DFT results

compound; theory; remark; bond strength (BDE, 0 K) [eV]
the gas-phase dissociation Ge(vinyl)4 → Ge(vinyl)3 + C2H3; B2GP-PLYP-D3(BJ)//ωB97X-D3(BJ); not checked against measurements; 3.70